DFT results

Q: What does r2SCAN meta-GGA give for Cu2Ga2Se3S (space group C2)?
A: The isochoric specific heat at 298 K is 0.348 J/(g K).

Task: estimate the r2SCAN and r2SCAN+rVV10 result for BaBi2F12 (space group P1) (remark: signs depend on the cell's orientation).
Answer: Pockels coefficient (r61) 1.54 pm/V, Pockels coefficient (r42) -1.01 pm/V, Pockels coefficient (r53) 1.00 pm/V, Pockels coefficient (r22) -0.88 pm/V, Pockels coefficient (r21) 0.86 pm/V and Pockels coefficient (r63) -0.84 pm/V

Task: estimate the r2SCAN meta-GGA result for gamma-Bi2MoO6.
Answer: elastic constant (C11) 116 GPa, elastic constant (C12) 40.7 GPa, elastic constant (C13) -4.9 GPa, elastic constant (C22) 96.3 GPa, elastic constant (C23) 17.5 GPa and elastic constant (C33) 101 GPa

Task: estimate the r2SCAN meta-GGA result for Li2ThP2 (space group P-3m1) (at 600 K).
Answer: frequency below which heat is carried (50%) 50 cm-1 and frequency below which heat is carried (90%) 198 cm-1

Task: estimate the r2SCAN meta-GGA result for LiGe2N3 (space group Cmc2_1) (remark: signs depend on the cell's orientation).
Answer: piezoelectric strain coefficient (d15) 3.8 pC/N, piezoelectric strain coefficient (d24) 1.1 pC/N, piezoelectric strain coefficient (d31) 1.4 pC/N, piezoelectric strain coefficient (d32) 1.0 pC/N and piezoelectric strain coefficient (d33) -2.6 pC/N

Q: What does r2SCAN meta-GGA give for Y2ZnRhO6 (space group P2_1/c) (remark: without LO-TO splitting)?
A: The highest zone-center phonon is 638 cm⁻¹.

Q: What does r2SCAN and HSE06 give for SrPtIrO6 (space group P312)?
A: The static dielectric constant is 12.8.

Q: What does r2SCAN+rVV10 and r2SCAN give for MgAl2Te4 (space group I-42m) (remark: signs depend on the cell's orientation)?
A: The piezoelectric stress coefficient (e14) is -0.10 C/m² and the piezoelectric stress coefficient (e36) is -0.13 C/m².